Calculated properties

Formula	Method	Surface free energy γ<sub>s</sub> [J/m^2]	Chemical potential for surface clearing [eV]	Distance in Δμ to the closest phase boundary [eV]	Segregation energy ΔE<sub>seg</sub> [eV]
Sn in Si(001) at −1% strain under Cl at Δμ = −0.27 eV	LDA	0.599	-1.01	0.74	-0.0881